Computed values

Formula	Space group	System	Theory	Remark	Isotropic ¹⁹⁹Hg hyperfine coupling a [MHz]	Axial ¹⁹⁹Hg hyperfine coupling b (A∥ = a + 2b) [MHz]
beta-Si3N4	P6_3/m	mercury substituting for silicon, charge +1, spin 3/2, about C1 symmetry, nucleus: Hg with 4 N at 2.04 to 2.15 Å, part of the defect, 2.13 Å from the atom with the most spin	DD-PBE0 on HSE06 geometries	the ground state is unsure; the isotropic part lacks core polarization	-478	18.6